First-principles data

Task: estimate the r²SCAN result for a Zn atom (bonded to 4 O; to 5 O without the defect; 2.53 Å from the defect) at an O vacancy with one H 3.4 Å away (charge -1; as H on metal; the missing O was bonded to 2 In, 1 Ga and 1 Zn; the metals nearest to the vacant site are In at 1.9 Å, In at 1.9 Å, In at 2.5 Å, Zn at 2.5 Å and Ga at 3.3 Å) in amorphous oxide with a metal composition of In:Ga:Zn = 3:1:1 (remark: not checked against measurements; a learned potential made the glass; metals trap two of the electrons, and in HSE06 such forms are almost never as stable as charge +1; without the cell's charged background, about 0.2 eV higher per unit of positive charge; with the core hole its sign may differ).
Answer: ΔE_B(Zn 1s, initial state) with respect to the pristine-film Zn average 0.05 eV and initial-state chemical shift of the Zn 1s XPS binding energy from the same atom's defect-free value 0.01 eV

Q: What does LC-ωPBE-D3(BJ)/SMD//B3LYP-D4 give for aqueous cleavage of the Ge-O bond in Ge(GeH3)2(OH)-OGeH3 (cluster model of germanium's native oxide) by HF2⁻ (3 additional explicit water molecules, 1 M etchant, associative mechanism) (remark: this method missed its lab check; the change with temperature is unreliable)?
A: The log10 k (Eyring, per bond, k in s⁻¹, 80 °C, 1 M etchant) is 4.7.

Q: What does GGA-PBEsol give for a single In adatom on monolayer 1T-HfS2 (unreacted with the surface) (remark: the same calculation in r2SCAN+rVV10 missed its lab check)?
A: The binding energy relative to the free atom (positive = bound) is 2.51 eV.

Task: estimate the r2SCAN ΔSCF on HSE06 geometries result for an O atom (bonded to 1 Ga at 1.86 Å and 3 Zn at 2.00 to 2.11 Å; 3.3 Å from the defect's centre; 4.2 Å into the amorphous InGaZn4O7 from the interface) at an O vacancy (charge +2; 1.0 Å into the amorphous InGaZn4O7 from the interface) in a stack of amorphous InGaZn4O7 capped with amorphous Al2O3 (remark: atoms' shifts narrowly missed their lab check; one small model of the interface; includes a wider rearrangement of the stack).
Answer: O 1s core-electron binding energy shift (ΔCEBE), zeroed at the interior average of the amorphous InGaZn4O7 film without the defect 0.54 eV

Q: What does PBEsol ΔSCF on HSE06 geometries give for an Al atom (bonded to 3 O at 1.79 to 1.94 Å; 1.6 Å from the defect's centre; 4.1 Å into the amorphous Al2O3 from the interface) at an O vacancy (charge 0; 3.0 Å into the amorphous Al2O3 from the interface) in a stack of amorphous ZrO2 on amorphous Al2O3 (remark: atoms' shifts narrowly missed their lab check; one small model of the interface; the frozen core made Al's shifts 12% off in test molecules)?
A: The Al 2p core-electron binding energy shift (ΔCEBE), zeroed at the interior average of the amorphous Al2O3 film without the defect is -1.25 eV, the aluminum 2p chemical shift excluding final-state screening, referred to the average photoemission line inside the amorphous Al2O3 film without the defect is -0.51 eV and the Al 2p CLS, screening part (ref. mean line inside defect-free a-Al2O3) is -0.74 eV.

Task: estimate the rev-vdW-DF2 result for an adsorbed H atom on the Si-terminated TaSi2(10-12) surface precovered with 15.7 F atoms/nm² (A = 1.53 nm²) (remark: the surface itself rearranges; the layer rearranges into a lower form than its reference; the layer has a lower arrangement that the search missed; the search may have missed a lower arrangement of the layer; may include a further rebuilding of the surface).
Answer: shortest H-Si distance (adsorbate H, surface Si) 1.69 angstrom and shortest H-Ta distance (adsorbate H, surface Ta) 1.87 angstrom

Task: estimate the rev-vdW-DF2 result for MoCl5 on CH3-precovered Mo(321) (7.2 CH3/nm²) (A = 1.11 nm²) (remark: the layer rearranges into a higher form than its reference, and a lower one may exist; the search may have missed a lower arrangement of the layer).
Answer: minimum Mo-Mo bond length between adsorbate and surface 2.71 angstrom, shortest Cl-Mo distance (adsorbate Cl, surface Mo) 2.41 angstrom and largest Mo-Cl bond length inside the adsorbate 2.53 angstrom

Q: What does r2SCAN+rVV10 give for the band of the symmetric Si-C stretch of CH3 bonded to Si (one mode per cell) at the reacting site after the step SiMe3(NMe2) → SiMe3* + NMe2* on W(110)-(2×1)-O with O in threefold hollows at half-monolayer coverage (simulation cell of 1.1 nm²) (remark: the product may have lower forms)?
A: The average length of the stretching bonds is 1.859 angstrom and the Cartesian harmonic force constant k coupling the two atoms along their bond is 15.1 eV/Å².

Task: estimate the HSE result for P replacing one Si atom near the interface of the Si2N2O/Si(001) stack after H addition (3.5 angstroms inside the silicon from interface 1) (remark: one site in one model).
Answer: total spin magnetic moment (q = +2) 0.00 Bohr magnetons

Q: What does rev-vdW-DF2//r2SCAN+rVV10 give for the etch step CF3I(g) → CF3 (on 1 Ge) + I (on 1 Ge) (CF3I breaking its C-I bond) on bare Ge(111), with adatoms and rest atoms (2×2) (in-plane cell area of 1.66 nm²) (remark: not checked against measurements)?
A: The E_a (from the adsorbed state) is 0.51 eV, the transition-state energy relative to the separated reactants is 0.07 eV and the backward barrier is 1.84 eV.

Q: What does optB86b-vdW on r2SCAN geometries give for Co diffusing by the vacancy mechanism in tetragonal NbAl3 (niobium trialuminide) (space group #139) (replacing aluminum, with an aluminum-site vacancy as its partner) (remark: not checked against measurements; activation energies built on it missed their lab check)?
A: The barrier to migration parallel to the (001) plane is 1.25 eV, the upper bound on the barrier to 3D long-range migration, E_m is 1.38 eV and the maximum saddle-point energy of the dopant-moving jumps, with the lowest dopant–vacancy pair as zero is 1.25 eV.

Q: What does r²SCAN give for a Zn atom (bonded to 5 O; 3.32 Å from the defect) at an O vacancy holding two H (charge 0; as two H on metals; the missing O was bonded to 1 In, 2 Ga and 1 Zn; nearest metals Ga at 2.0 Å, Ga at 2.2 Å, In at 2.3 Å, Zn at 2.8 Å and Ga at 3.4 Å) in amorphous In-Ga-Zn oxide (In:Ga:Zn = 2:3:1) (remark: such values missed their lab check; a learned potential made the glass)?
A: The nuclear quadrupole coupling constant C_Q of ⁶⁷Zn is 20.4 MHz and the EFG tensor asymmetry is 0.58.

Task: estimate the r2SCAN on r2SCAN+rVV10 geometries result for a C atom (bonded to O and Co, and to Cu of the surface; one of 2 alike) of intact adsorbed Co(CO)3(NO) on pristine Cu(111) (coverage = 1.14/nm2).
Answer: ground-state Bader charge of C 0.93 e, final-state Bader charge of C, including the core-hole charge 0.31 e, adsorbate's uptake of Bader electrons in response to core ionisation (overstates the charge transfer) 0.90 and initial-state C 1s CLS range over like atoms (max − min) 0.12 eV

Task: estimate the r2SCAN+rVV10 result for the reaction Zn-O + NH3 → Zn-NH2 + H-O of one molecule with one Zn-O bond in ZnSnO3 glass (one low-TS site: 1.92 Å Zn–O bond, target Zn with 4 O nearest neighbours, departing O with 2 Zn and 1 Sn nearest neighbours at angles of 123° and 125° to the bond, after reaction (product)) (remark: a learned potential made the glass; other bonds change too; the attacked bond doesn't fully break).
Answer: net charge on the attacked Zn by Bader partitioning 1.29 e, q_Bader(leaving O) -1.28 e, partial charge (Bader) on the molecule's N -1.44 e and atoms-in-molecules (AIM) net charge of the transferred hydrogen 0.59 e

Task: estimate the TASK on r2SCAN+rVV10 geometries result for a wurtzite-phase Al0.67Sc0.33N (0001) layer between two grounded Ti-terminated TiN (111) contacts (8 cation planes thick, ordered alloy with zigzag chains of the minority cation, rock-salt TiN strained to the film, abrupt single-domain model, Ta replacing the metal in the electrode's first plane at the top interface, P pointing away from the top interface) (remark: not checked against measurements; the electrode is strained by up to 5.6%; an electrode reconstructed).
Answer: ΔSBH_n (top interface, relative to unmodified) 0.01 eV

Task: estimate the binary-encounter-Bethe (BEB) theory on G0W0 levels//ωB97X-D3(BJ) result for gaseous BMe2(OiPr) (name: isopropoxydimethylborane) (remark: not checked against measurements).
Answer: total cross section for ionization by electron impact at 100 eV 18.1 Å², total cross section for ionization by electron impact at 200 eV 14.4 Å², total cross section for ionization by electron impact at 500 eV 8.48 Å² and total cross section for ionization by electron impact at 1000 eV 5.14 Å²

Q: What does HSE06//r2SCAN+rVV10 give for the reaction O(surface) + 2 HF(g) → 2 F(surface) + H2O(g) on fluorinated (110) surface of rutile GeO2, with initial terminal and bridging F coverages of 5.6 and 5.6 nm⁻², respectively, after substituting 2 F for each of 0.9 O per nm² (cell area 1.07 nm²) (remark: not checked against measurements; a rebuilt layer, which a real surface needn't reach; sensitive to the slab's thickness)?
A: The mean ΔE_rxn from zero up to this coverage is 0.17 eV.

Task: estimate the DD-r2SCAN + one-dimensional multiphonon theory with HSE06 coupling result for the (Ga_Si + In_Si) complex in Si (silicon) (net magnetization 1 μB (q = -1), 0 μB (q = -2)) (remark: the pair isn't bound at some charges; depends on where the coupling is taken; such values missed their lab check badly, and real capture can be far faster).
Answer: electron trapping cross-section at 300 K, direct multiphonon mechanism, trap charge -1 before capture 9e-19 cm²

Task: estimate the rev-vdW-DF2//r2SCAN+rVV10 result for the etch step (*O)SiF3 + HF(g) + HF(g) → *OH + HF(g) + SiF4(g) (HF breaking the last Si-O back bond, with a second HF as the proton's relay; once the site has reacted with 2 HF; the site also has a dative bond to *NH2) on a-Si2N2O (1.7 NH2 nm⁻², 3.4 OH nm⁻², 3.4 NH nm⁻²) (at the Si that loses its 1.77 Å bond, starting from F at 1.64, 1.64, 1.67 Å, N at 1.75 Å and O at 1.77 Å, 1.18 nm² surface cell) (remark: not checked against measurements; its edge-sharing tetrahedra may be unusually reactive; one patch of a glass that a learned potential made; one site of one small amorphous model; the by-product is still bonded; the reference surface relaxed to a lower form; the surface is metastable, as it has a lower form).
Answer: final-state energy relative to the separated reactants (products still adsorbed) -0.97 eV and combined desorption energy of the two volatile products 0.65 eV

Q: What does DD-PBE0 on HSE06 geometries give for an Au_Mg center in MgO (magnesium oxide) (charge 0, spin 1/2, about D4h symmetry, nucleus: Mg with 6 O at 2.04 to 2.11 Å, 4.24 Å from the atom with the most spin, mean of 4 alike) (remark: the isotropic part lacks core polarization)?
A: The A_iso(²⁵Mg) is -2.91 MHz and the axial component b of the ²⁵Mg hyperfine tensor (A_∥ = A_iso + 2b) is -0.42 MHz.

Task: estimate the ωB97M-V//ωB97X-D3(BJ) result for gaseous RhHBrCl3 (remark: the singlet is spin-contaminated, so the true gap may be twice this; a species has a lower, rearranged form).
Answer: relative energy of the singlet (triplet taken as zero) 5.0 kJ mol⁻¹

Q: What does PBEsol on HSE06 geometries give for the (La_Hf + H_i) complex in zircon-type hafnium silicate (charge +1, spin 1/2, about C1 symmetry, nucleus: O with 1 Si at 1.65 Å and 1 Hf at 2.08 Å, with the most spin) (remark: the defect's images may have set the spin's place)?
A: The isotropic part of the ¹⁷O hyperfine tensor is -34.7 MHz, the ¹⁷O anisotropic HFCC A_aniso (A∥ = A_iso + 2A_aniso) is -68.7 MHz, the ¹⁷O quadrupole coupling constant is -6.21 MHz and the site spin magnetisation (Voronoi-cell integration) is 0.429 electrons.

Task: estimate the r²SCAN result for GaSb (space group F-43m) (in hydrostatic tension).
Answer: separation of the gallium–antimony neighbours most extended by the load under a mean linear strain of 10% 2.922 angstrom, separation of the gallium–antimony neighbours most extended by the load under a mean linear strain of 12% 2.975 angstrom, separation of the gallium–antimony neighbours most extended by the load under a mean linear strain of 14% 3.029 angstrom, separation of the gallium–antimony neighbours most extended by the load under a mean linear strain of 16% 3.082 angstrom and separation of the gallium–antimony neighbours most extended by the load under a mean linear strain of 18% 3.135 angstrom

Task: estimate the HSE06 on r2SCAN geometries result for an O atom (neighbours Ga at 1.85 Å (which has 4 O), In at 2.20 Å (4 O), In at 2.22 Å (5 O), In at 2.32 Å (4 O); 2.76 Å from the defect) at an O vacancy with one H 3.1 Å away (charge 0; as H on metal; the missing O was bonded to 1 In, 1 Ga and 1 Zn; the metals nearest to the vacant site are In at 1.7 Å, Zn at 2.2 Å, Zn at 3.2 Å, In at 3.4 Å and Ga at 3.4 Å) in amorphous InGaZnO4 with a low mass density of 4.75 g cm⁻³ (remark: a learned potential made the glass; this form is never the stable one in HSE06).
Answer: s-like net spin within the atom's PAW radius 0.006 electrons and p-projected spin density integrated over the atomic PAW sphere 0.042 electrons